Calculations on a neutral C-on-P antisite defect in Nb3CP2 [R32] (vs. pure elements, 24 atoms/cell) with PBE (remark: doubtful: it includes the strain energy of another functional's geometry) yield a formation enthalpy of 1.47 eV.
Calculations on the (11-20) surface of MgCdSe2 [P3m1] (4.3 Å film) with PBE yield an IP of 6.17 eV.
With PBE+D3(BJ), we obtain for ordered PtS0.5Se1.5 [C2/m] a formation energy of -0.38 eV/atom.
With rSCAN, we obtain for ordered In0.25Ga0.25Al0.5P [Pm] (remark: doubtful: it includes the strain energy of another functional's geometry) a formation energy of -0.60 eV/atom.
Calculations on Nb4CNS2 [P-3m1] with PBE yield a cell length a of 3.321 Å, a c lattice constant of 11.50 Å, a density of 6.982 g/cm3, an avg. NN distance r_NN of 2.305 Å and a minimum atomic pair distance r_min of 2.186 Å.
With PBEsol, we obtain for a neutral missing C atom in ZrNbCN [P4/mmm] (32-atom supercell, +3.6% in-plane biaxial strain, (001)-oriented in the ordered crystal's frame) a density of states within about 0.4 eV of the Fermi energy of 0.376 states/eV per atom.
Calculations on the ordered Hf0.5Zr0.5N(11-20) surface [P-6m2] (slab thickness = 6.3 Å) with MACE-MPA-0 (machine-learned potential) yield an E_surf of 2.19 J m-2.
Calculations on a neutral missing Zr atom in ordered Zr0.5Ti0.5N [R-3m] (28-site supercell) with PBE yield a density of states within about 0.4 eV of the Fermi energy of 0.304 states/eV per atom.
Calculations on neutral interstitial In in ordered In0.25Ga0.5Al0.25Sb [R3m] (vs. pure elements, 32 atoms/cell) with PBEsol (remark: doubtful) yield a formation enthalpy of 1.37 eV.
With r2SCAN+rVV10, we obtain for the (110) surface of Ru2CoNi [Pmmm] (6.3 Å film) (remark: doubtful: it includes the strain energy of another functional's geometry) an E_surf of 2.54 J m-2.
As measured, GeO2 (P3221) has a band gap of 6.6 eV (hexagonal, quartz type). With SCAN, we obtain for α-quartz GeO2 [P3221] a computed E_gap of 3.75 eV.
With LDA, we obtain for a sheet of TaWS4 [Cm] (2 layers) a work function φ of 5.93 eV.
Calculations on the MgSiO3(100) surface [C2/m] (slab thickness = 6.2 Å) with PBEsol yield an electron affinity (EA) of 2.87 eV.
With PBEsol, we obtain for ordered MgSiAs0.5P1.5 [C2] an average nearest-neighbor distance around P (CN = 2) of 2.251 Å and an average nearest-neighbor distance around As (CN = 2) of 2.345 Å.
With PBE, we obtain for a neutral missing Ga atom (site 4 of 4) in InGa2N3 [P3m1] (36-site supercell) (remark: doubtful: the moment doesn't fit the electron count, so bands are partly filled on this k-mesh) a total magnetization of the cell of 2.859 Bohr magnetons and a maximum atom-resolved spin moment of 0.444 Bohr magnetons.
With PBEsol, we obtain for a neutral Mo-on-Si antisite defect (next to 1 Mo, 5 Si and 4 W) in W2MoSi6 [Fmmm] (27-site supercell) a mean radial shift ⟨Δr⟩ of the defect's first neighbours (negative if inward) of 0.021 Å and a maximum displacement of a host atom from its unrelaxed position of 0.161 Å.